{"compound": "As in place of one Ti atom 4.5 Å below the Si-terminated C49-TiSi2(021) surface", "system": "axes a < c < b, As relaxes off the site", "method": "BEEF-vdW on rescaled rev-vdW-DF2 geometries", "remark": "the same calculation in rev-vdW-DF2 missed its lab check on pure metals; the real surface would probably be partly covered by its own adatoms; metastable, as a structure with a displaced host atom lies lower", "substitution energy (As taken from gaseous AsH3 minus 3/2 H2, Ti returned to solid Ti) [eV]": 3.85}
{"compound": "iridium incorporated at one Al lattice site 5.3 Å beneath the Al3Ta(110) surface (Al-terminated)", "method": "RPBE on rescaled rev-vdW-DF2 geometries", "remark": "the same calculation in rev-vdW-DF2 missed its lab check on pure metals", "substitution energy (Ir taken from solid Ir, Al returned to solid Al) [eV]": -0.22}
{"compound": "Ta substituting for one Si atom at a depth of 4.5 Å in Mo/Si-terminated tetragonal MoSi2(110)", "method": "BEEF-vdW on rescaled rev-vdW-DF2 geometries", "remark": "the same calculation in rev-vdW-DF2 missed its lab check on pure metals", "substitution energy (Ta taken from solid Ta, Si returned to solid Si) [eV]": 2.20}
{"compound": "Ga at an Ru site in a-Ru70Ta30", "system": "arithmetic mean over sites", "method": "r2SCAN meta-GGA", "remark": "not checked against measurements; a learned potential made the glass", "substitution energy (against bulk Ga and bulk Ru) [eV]": -0.47}